Calculated properties

r2SCAN+rVV10 run on C9H18F3O3STe2 (P-1) finished: mean Bader charge (C) = 0.14 e, mean Bader charge (H) = 0.03 e, mean Bader charge (O) = -1.40 e, mean Bader charge (Te) = 0.52 e, mean Bader charge (S) = 3.51 e, mean Bader charge (F) = -0.68 e
r²SCAN run on Au6InZn2 (C2/m, #12) finished: reflectance (450 nm) = 67 %, reflectance (550 nm) = 69 %, reflectance (633 nm) = 73 %, reflectance (650 nm) = 74 %
r²SCAN run on Fe6Pd5Rh (Immm, #71) finished: nearest neighbours (Fe–Rh) = 2.63 Å, nearest neighbours (Fe–Pd) = 2.65 Å
r²SCAN run on Au4MnPd4 (I4/mmm, #139) finished: sizes of spin moments (with spin-orbit coupling, Mn) = 4.29 μB, net spin moment (with spin-orbit coupling) = 4.89 μB per formula unit